Calculated properties

Formula; Space group; Theory; Formation enthalpy [eV per atom]; experiment
CuSiO3·H2O; R-3; rVV10; -1.62; formation enthalpy = -324.8 kcal/mol for CuSiO3(H2O), or -1.761 eV/atom (dioptase)
B2 Co3 Y1; P6/mmm; DFT-PBE; -0.49; -
pyrite-type OsS2; Pa-3; DFT-PBE; -0.37; formation enthalpy = -146.4 kJ/mol (298 K)
celestine (SrSO4); Pnma; rev-vdW-DF2; -2.34; formation enthalpy = -1453.1 kJ/mol, or -2.5101 eV/atom (298 K)